Computed values

1. amorphous SiO2 surface model (OH coverage = 4.1 nm⁻²), band of the O-H stretch of weakly hydrogen-bonded OH bonded to Si (one mode per cell) at the reacting site before the step O-H* + O-Ru(EtCp)* → (O)2Ru* + EtCpH (earlier: Ru(EtCp)(dmpd) binds at O-H and loses dmpd as Hdmpd; dmpd = 2,4-dimethylpentadienyl), 1.5 nm² cell: r2SCAN+rVV10 (remark: not checked against measurements; one small patch, and a learned potential made the glass) absolute IR intensity A per cell (E-field perpendicular to the surface) 1.1 km/mol